Computed values

An O atom (bonded to 4 Zn; 2.69 Å from the defect) at an O vacancy (charge +2; the missing O was bonded to 4 Zn; nearest metals Zn at 1.9 Å, Zn at 2.0 Å, Zn at 2.1 Å, Zn at 2.9 Å and Zn at 3.3 Å) in indium zinc oxide (amorphous, 1 In per 5 Zn) was studied in DFT-r2SCAN (remark: such values missed their lab check; a learned potential made the glass), where its ¹⁷O quadrupole coupling constant (C_Q) equals -1.83 MHz and its asymmetry parameter of the nuclear quadrupole interaction equals 0.89.